Ag₉Al₅Si in #146 by DFT-r2SCAN -> mass per unit volume 7.053 g/cm³, average nearest-neighbor distance ⟨d_NN⟩ 2.617 Å, a 7.577 Å, unit-cell edge length c 16.11 Å, mean distance d_avg of the 11 nearest atoms from the Si site 2.777 Å
2H-S₂V by r2SCAN+D3(BJ) -> mass per unit volume 3.653 g/cm³, average nearest-neighbor distance ⟨d_NN⟩ 2.351 Å, a 3.168 Å, unit-cell edge length c 12.04 Å, minimum nearest-neighbour distance for V 2.351 Å
MgSiZn in #194 by DFT-r2SCAN -> mass per unit volume 3.658 g/cm³, average nearest-neighbor distance ⟨d_NN⟩ 2.568 Å, a 4.075 Å, unit-cell edge length c 7.435 Å, mean distance d_avg of the 3 nearest atoms from the Si site 2.353 Å
Hg₄PbS₂Se₃ in #44 by DFT-r2SCAN -> mass per unit volume 7.256 g/cm³, average nearest-neighbor distance ⟨d_NN⟩ 2.661 Å, a 4.373 Å, cell parameter along the b axis 4.375 Å, unit-cell edge length c 31.36 Å, mean distance d_avg of the 4 nearest atoms from the Pb site 2.940 Å
C₂₂H₂₄Se₄ in #2 by r2SCAN+D3(BJ) -> mass per unit volume 1.928 g/cm³, average nearest-neighbor distance ⟨d_NN⟩ 1.217 Å, a 6.231 Å, cell parameter along the b axis 10.60 Å, unit-cell edge length c 15.86 Å, mean distance d_avg of the 2 nearest atoms from the Se site 1.897 Å
C₃GeSn₁₀ in #160 by rev-vdW-DF2 -> mass per unit volume 6.559 g/cm³, average nearest-neighbor distance ⟨d_NN⟩ 2.580 Å, a 3.471 Å, unit-cell edge length c 94.33 Å, d_avg (Sn site to first-shell neighbours) 2.969 Å
Sc2CF2 in P-3m1 by r2SCAN+rVV10 -> mass per unit volume 3.824 g/cm³, average nearest-neighbor distance ⟨d_NN⟩ 2.210 Å, a 3.302 Å, mean distance d_avg of the 6 nearest atoms from the Sc site 2.238 Å
C₄H₁₀F₄SnS₂ in #14 by HSE06+D3 -> mass per unit volume 2.323 g/cm³, average nearest-neighbor distance ⟨d_NN⟩ 1.363 Å, a 7.221 Å, cell parameter along the b axis 11.53 Å, unit-cell edge length c 12.21 Å, conventional unit-cell parameter β 116.9 °